Simulation summary

crystal & system & theory & calculated band gap [eV] & expt. \\
\hline
anti-CdCl2-type cesium monoxide & -2.25% isotropic strain within the (0001) plane & DFT (PBEsol) & 1.01 & unstrained Cs2O (R-3m): band gap 2.0 eV \\